| Crystal | Space group | Case | Theory | Result |
|---|---|---|---|---|
| C16H12O2S9 | P-1 | - | DD-PBE0 | calculated minimum vertical band gap 2.703 eV |
| rhombohedral V<sub>4</sub>IrNi<sub>3</sub> | R-3m | at 4.5 GPa | GGA-PBEsol | a-axis lattice constant 4.083 Å; length of lattice vector c 19.99 Å; crystal density 9.871 g/cm³; average nearest-neighbor distance ⟨d<sub>NN</sub>⟩ 2.375 Å; smallest first-neighbour distance of iridium 2.596 Å; maximum distance from Ir to its first-shell neighbors 2.716 Å |